Computed values

Compound  Symmetry  System  Theory  Remark  Anisotropic component (A∥ − A_iso)/2 of the ⁹¹Zr hyperfine tensor [MHz]
monoclinic ZrO2  P21/c, No. 14  Si_Zr-V_O complex, charge +1, spin 1/2, on the O site with 3 Zr at a mean 2.09 Å, about C1 symmetry, nucleus: Zr with 6 O at 2.03 to 2.29 Å, with the most spin  PBEsol on HSE06 geometries  hardly checked against measurements for such a metal; this charge is never the stable one; the orbital term is left out, and may be large; the isotropic part lacks core polarization  -15.9